With r2SCAN with semicore states, we obtain for an O atom (bonded to 2 Ga and 1 Zn at 1.80 to 2.00 Å) in amorphous InGaZnO4 (defect-free, quenched sample 4) (remark: such values missed their lab check; a learned potential made the glass) a ¹⁷O C_Q of 5.77 MHz.
Calculations on an O atom (bonded to 3 In and 1 Ga; 2.99 Å from the defect) at an O vacancy (charge 0; the missing O was bonded to 4 In; nearest metals In at 1.7 Å, In at 1.9 Å, In at 2.4 Å, In at 2.7 Å and In at 3.6 Å) in amorphous phase of In-Ga-Zn-O with 2:1:1 cation stoichiometry with HSE06 on r2SCAN geometries (remark: such values missed their lab check; a learned potential made the glass) yield a ¹⁷O C_Q of 4.30 MHz.
With r²SCAN, we obtain for an O atom (bonded to 2 In and 3 Zn; 2.82 Å from the defect) at interstitial H (charge -1; as H on metal; nearest metals Zn at 1.8 Å, Zn at 1.9 Å, In at 2.1 Å, Zn at 2.9 Å and Zn at 3.0 Å) in indium zinc oxide (amorphous, 1 In per 3 Zn) (remark: such values missed their lab check; a learned potential made the glass; usually not the lowest form at this charge; the sign means little, as η is near 1) a ¹⁷O C_Q of 2.03 MHz and a η (EFG) of 0.94.
Calculations on an O atom (neighbours In at 2.10 Å (which has 6 O), In at 2.15 Å (5 O), In at 2.27 Å (6 O), In at 2.28 Å (5 O); 2.4 Å from the defect) at interstitial H (charge -1; as H on metal; nearest metals In at 1.8 Å, In at 2.0 Å, Ga at 2.1 Å, In at 2.6 Å and In at 3.5 Å) in amorphous phase of In-Ga-Zn-O with 4:2:3 cation stoichiometry with LAK on r2SCAN geometries (remark: such values missed their lab check; a learned potential made the glass; usually not the lowest form at this charge) yield a ¹⁷O C_Q of -1.33 MHz and a η (EFG) of 0.81.
With HSE06 on r2SCAN geometries, we obtain for an O atom (bonded to 3 In and 1 Ga; 3.33 Å from the defect) at an O vacancy holding one H (charge -1; as H on metal; the missing O was bonded to 2 In and 2 Ga; nearest metals In at 2.0 Å, In at 2.3 Å, Ga at 2.3 Å, Ga at 2.3 Å and In at 2.9 Å) in amorphous phase of In-Ga-Zn-O with 3:2:1 cation stoichiometry (remark: such values missed their lab check; a learned potential made the glass; it may ionize in a larger cell; metals trap two of the electrons, and in HSE06 such forms are almost never as stable as charge +1) a ¹⁷O C_Q of 1.39 MHz.
Calculations on an O atom (bonded to 3 In and 1 Zn; 3.08 Å from the defect) at an O vacancy (charge 0; the missing O was bonded to 1 In and 2 Zn; nearest metals In at 1.8 Å, Zn at 1.8 Å, Zn at 2.2 Å, Zn at 2.8 Å and In at 3.4 Å) in amorphous phase of In-Ga-Zn-O with 1:1:2 cation stoichiometry with HSE06 on r2SCAN geometries (remark: such values missed their lab check; a learned potential made the glass) yield a ¹⁷O C_Q of 4.35 MHz.
With r2SCAN with semicore states, we obtain for an O atom (bonded to 2 Ga and 1 Zn at 1.82 to 1.96 Å) in amorphous In-Ga-Zn oxide (In:Ga:Zn = 1:4:1) (defect-free, quenched sample 1) (remark: such values missed their lab check; a learned potential made the glass) a ¹⁷O C_Q of 5.41 MHz.
With r²SCAN, we obtain for an O atom (of a hydroxyl; neighbours In at 2.17 Å (which has 5 O), In at 2.20 Å (6 O), In at 2.31 Å (6 O); H at 0.971 Å; 0.97 Å from the defect) at interstitial H (charge -1; as a hydroxyl; nearest metals In at 2.5 Å, In at 2.6 Å, In at 2.8 Å, In at 2.8 Å and Zn at 3.4 Å) in amorphous phase of In-Ga-Zn-O with 10:1:1 cation stoichiometry (remark: such values missed their lab check; a learned potential made the glass; it may ionize in a larger cell; metals trap two of the electrons, and in HSE06 such forms are almost never as stable as charge +1) a ¹⁷O C_Q of -6.61 MHz and a η (EFG) of 0.17.